Formula; Space group; Case; Theory; Remark; Result
gaseous Ti(OtBu); -; name: (tert-butoxo)titanium; ωB97M-V//ωB97X-D3(BJ); a ground state's spin is unsure; electronic energy difference E(quartet) − E(doublet) 0.09 eV
α-germanium monotelluride; R3m, rhombohedral; Mo_Ge; r²SCAN+rVV10; -; "nearest-neighbour Mo–Te distance, charge state +1 2.82 angstrom; molybdenum displacement from the lattice site in the +1 charge state 0.30 angstrom"
CH2C(CH)CH2 adsorbed on Ru/Si-terminated CsCl-type RuSi(110); -; -; r²SCAN+rVV10//rev-vdW-DF2; the same calculation in rev-vdW-DF2 missed its lab check; E_form using CH4 gas and H2 gas as references 4.76 eV
Y/Al co-doped SrTiO3 perovskite (2 Y replacing Sr and 2 Al replacing Ti per 8 f.u.); -; one quasi-random realization, no residual stress; HSE06 on r²SCAN+rVV10 geometries; not checked against measurements; relative energy ΔE referenced to 0.75 perovskite SrTiO3 and 0.25 perovskite YAlO3 171.7 meV per formula unit
gas-phase reaction CoCp(C2H4)(CO) → CoCp(C2H4) + CO; -; -; a collision-limit estimate on r²SCAN-D4//PBE0-D3(BJ); not checked against measurements; "maximum possible log10 k∞ at 200 °C, k∞ in s⁻¹ -0.5; maximum possible log10 k∞ at 300 °C, k∞ in s⁻¹ 2.9; maximum possible log10 k∞ at 400 °C, k∞ in s⁻¹ 5.2"
hydroxylated monoclinic ZrO2(-111), with 4.5 bridging OH per nm²; -; butanal adsorbed, 1.33 nm² cell; transition-state theory on r²SCAN+rVV10; "not checked against measurements; includes a rearrangement of the surface"; "Arrhenius E_a for molecular desorption at 250 °C 1.11 eV; log10 of the frequency factor for molecular desorption in s⁻¹ at 250 °C 18.0; log10 of the rate constant for non-dissociative desorption in s⁻¹ at 150 °C 4.7; log10 of the rate constant for non-dissociative desorption in s⁻¹ at 250 °C 7.3; log10 of the rate constant for non-dissociative desorption in s⁻¹ at 350 °C 9.0; log10 of the rate constant for non-dissociative desorption in s⁻¹ at 450 °C 10.2"
clean TiN (100) facet; -; "reaction [C2H2N3]* + Ru(EtCp)2 → EtCp* + [C2H2N3]Ru(EtCp)* (Ru(EtCp)2 = bis(ethylcyclopentadienyl)ruthenium) at a full inhibitor layer of 1,2,4-triazole (bound by triazole → C2H2N3* + ½ H2; 5.6 per nm²), less one molecule per cell,, supercell area 1.78 nm², p_gas = 10 Pa"; transition-state theory on rev-vdW-DF2//r²SCAN+rVV10; "not checked against measurements; a lower path may exist; from a constrained structure, not a true saddle; the final products' energy is unknown; with estimated vibrations"; "log10 of the net turnover frequency in s⁻¹ at 150 °C, neglecting competing reactions -60.0; log10 of the net turnover frequency in s⁻¹ at 250 °C, neglecting competing reactions -48.7; log10 of the net turnover frequency in s⁻¹ at 350 °C, neglecting competing reactions -41.0"
gaseous RuEt⁻; -; anion of: ethylruthenium; ωB97M-V//ωB97X-D3(BJ); spin-contaminated; ground-state spin multiplicity (2S + 1) 3
(110) surface of molybdenum with a 2×1 superstructure of oxygen in threefold hollows at half-monolayer coverage; -; intact adsorbed AlCl3, adsorbed at an areal density of 0.89/nm²; r²SCAN on r²SCAN+rVV10 geometries; at best metastable, as a reacted form is lower; WF after adsorption 5.33 eV
dhcp lanthanum; P63/mmc, hexagonal; relaxed using the r2SCAN functional; r²SCAN with spin–orbit coupling + Boltzmann transport with a constant mean free path; "the same calculation in r2SCAN missed its lab check; the structure isn't fully relaxed; the lattice has imaginary phonons at 295 K in one or more functionals"; "effective carrier density derived from the magnitude of the averaged Hall coefficient at 295 K 2.09 ×10²² cm⁻³; Hall-effect mobility at 295 K per nm of carrier mean free path 2.31 cm²/Vs"
Ruddlesden-Popper phase Sr2TiO4; -; I4/mmm, cell relaxed at zero pressure; r²SCAN+rVV10; not checked against measurements; "average Sr bond length 2.661 angstrom; shortest Sr bond length 2.466 angstrom; effective CN of Sr atoms 8.7; maximum displacement d_max of Sr from its ideal site 0.04 angstrom; average Ti bond length 1.952 angstrom; shortest Ti bond length 1.938 angstrom"
La/N co-doped SrTiO3 perovskite (1 La replacing Sr and 1 N replacing O per 8 f.u.); -; minimum-energy configuration among those sampled, fully optimized, C2 symmetry, a ≤ b ≤ c in pseudocubic notation; DFT-LDA; "the same calculation in r2SCAN+rVV10 missed its lab check; functionals disagree on whether it's polar; the cell is polar, so this may be a frozen ferroelectric's response; omits the quantum motion that keeps real SrTiO3 non-polar"; "soft-mode frequency (E ∥ a) 102 1/cm; ω_soft (E ∥ b) 102 1/cm; soft-mode frequency ω_s in the c direction 65 1/cm; relative weight of the soft mode in the phonon part of the permittivity (E ∥ a) 0.29; fractional soft-mode contribution to ε_ion along b 0.29; relative contribution of the soft mode to the lattice dielectric constant along c 0.55"
gaseous RuBr(CO)2; -; name: bromodicarbonylruthenium; ωB97M-V//ωB97X-D3(BJ); -; "E(cation, optimized) − E(cation, neutral geometry) -0.76 eV; energy change of the anion on relaxation from the neutral geometry -0.18 eV"
methylated amorphous SiO2 (a model of SiOCH), with 2.8 Si-CH3 and 1.4 OH per nm²; -; "reaction O-H* + RuCpEt(CO)2 → O-RuEt(CO)2* + CpH (RuCpEt(CO)2 = dicarbonyl(cyclopentadienyl)(ethyl)ruthenium) at a full inhibitor layer of acetic acid (bound by AcOH + OH* → C2H3O2* + H2O; 0.7 per nm²), 1.45 nm² cell, gas at 10 Pa"; transition-state theory on ωB97M-V//r²SCAN+rVV10; "not checked against measurements; one patch of a glass that a learned potential made; the slab may have a lower form; with estimated vibrations"; "Arrhenius activation energy of the reaction from the adsorbed state at 250 °C 1.99 eV; log10 of the surface reaction rate constant relative to the adsorbed state, k in s⁻¹, T = 250 °C -6.8; decadic logarithm of the reverse reaction rate constant, k in s⁻¹, at 250 °C 9.2; Arrhenius-form activation energy for release of the gaseous product from the surface at 250 °C 1.02 eV; log10 of the first-order rate constant for desorption of the gaseous product in s⁻¹ at 250 °C 7.7; log10 of the reactive sticking probability at 250 °C -21.3"
gas-phase dissociation In(vinyl)3⁺ → In(vinyl)2⁺ + C2H3; -; -; ωB97M-V//ωB97X-D3(BJ); not checked against measurements; dissociation energy D_0 0.78 eV
gaseous Mg(allyl)2; -; name: bis(allyl)magnesium; binary-encounter-Bethe (BEB) theory on Hartree-Fock orbitals with an ωB97M-V threshold; not checked against measurements; "maximum total electron ionization cross section σ_max 18.0 Å²; incident electron energy at maximum ionization cross section 68 eV"
hydroxylated α-Al2O3(0001), with 15.3 bridging OH per nm²; -; "band of the Mo-F stretch of F bonded to Mo (mixed with the bend of OH bonded to two Al; the lower in wavenumber of 2 such; one mode per cell) at the reacting site after the step O-H* + MoF6 → O-MoF5* + HF, 1.4 nm² cell"; rev-vdW-DF2; the product may have lower forms; avg. bond length (stretching bonds) 1.905 angstrom
InGaZnO4 quenched into the amorphous state at 270 K ps⁻¹; -; O atom (bonded to 1 Ga and 2 Zn at 1.80 to 1.97 Å), melt-quench model no. 8, without defects; LAK on r²SCAN geometries; "such values missed their lab check; a learned potential made the glass"; nuclear quadrupole coupling constant C_Q of ¹⁷O 4.22 MHz
near-interface Si dangling-bond defect (two Ge neighbors, one Si neighbor) in HfO2/SiO2/strained Si0.75Ge0.25(001) (lattice-matched in plane to Si); -; 0.6 Å into the Si0.75Ge0.25 from interface 4, the lower (001) face of Si0.75Ge0.25 against SiO2, total charge 0, reaction: Si-H → H in one of that atom's back bonds; HSE06 + transition-state theory with a kT/h prefactor; "one path at one site in one model; this method missed its lab check"; "log10 of the zero-point-energy-corrected forward reaction frequency in Hz (s⁻¹) at 125 °C -6.1; log10 of the zero-point-energy-corrected forward reaction frequency in Hz (s⁻¹) at 400 °C 1.9; log10 k_−1 (k_−1 in s⁻¹, reverse step, ZPE-corrected) at 125 °C 10.4; log10 k_−1 (k_−1 in s⁻¹, reverse step, ZPE-corrected) at 400 °C 11.7"
bimolecular gas-phase exchange NbF5 + SiH2Cl2 → NbClF4 + SiH2ClF; -; -; transition-state theory with Eckart tunneling on PW6B95-D3(BJ)//ωB97X-D3(BJ); not checked against measurements; "decadic logarithm of the reaction rate constant in cm³ per molecule per second at 100 °C in the high-pressure limit -20.4; decadic logarithm of the reaction rate constant in cm³ per molecule per second at 200 °C in the high-pressure limit -19.2; decadic logarithm of the reaction rate constant in cm³ per molecule per second at 300 °C in the high-pressure limit -18.3; decadic logarithm of the reaction rate constant in cm³ per molecule per second at 400 °C in the high-pressure limit -17.7"
an isolated pair of neutral Cl and Lu atoms; -; lowest electronic state found, relative to the separate atoms; scalar-relativistic PBE0; not checked against measurements; "pair interaction energy at an interatomic distance of 0.3 Å 7071.7 eV; pair interaction energy at an interatomic distance of 0.35 Å 4718.6 eV; pair interaction energy at an interatomic distance of 0.4 Å 3267.3 eV; pair interaction energy at an interatomic distance of 0.45 Å 2307.7 eV; pair interaction energy at an interatomic distance of 0.5 Å 1649.6 eV; pair interaction energy at an interatomic distance of 0.6 Å 893.7 eV"
bare Si(100), with buckled dimers (p(2×2)); -; Si atom (bonded to H and 3 C) of intact adsorbed SiHMe3, coverage 0.85 per nm²; r²SCAN ΔSCF on r²SCAN+rVV10 geometries; "its lab check passed, but had no case like this; less sure, as electrons probably drifted into a level that the hole pulls down"; "Si 2p3/2 BE (vs. E_vac of the adsorbate-free surface, one-point calibration to experiment) 105.98 eV; Si 2p3/2 binding energy shift relative to the substrate peak 1.74 eV; final-state (screening) contribution to the Si 2p3/2 binding energy shift from the substrate line 1.06 eV"
cubic calcium fluoride; Fm-3m, cubic; fluorite structure, uniaxial tension along [110], all other stress components relaxed; RPBE; past the first instability in r2SCAN; "tensile Cauchy stress σ at a strain of 12.5% 5.97 GPa; tensile Cauchy stress σ at a strain of 15% 6.56 GPa; tensile Cauchy stress σ at a strain of 17.5% 6.92 GPa; tensile Cauchy stress σ at a strain of 20% 7.16 GPa; tensile Cauchy stress σ at a strain of 22.5% 7.28 GPa; tensile Cauchy stress σ at a strain of 25% 7.30 GPa"
clean Cu(100); -; ordered monolayer of the carboxylic acid C11H5F17O2 (R-COOH → RCOO* + ½ H2, R = 1H,1H,2H,2H-perfluorodecyl), areal density 3.16 nm⁻², 1-molecule supercell; r²SCAN+rVV10 on rev-vdW-DF2 geometries; "this kind of calculation missed its lab check; such changes were mostly too negative"; work function shift ΔΦ on coating 0.58 eV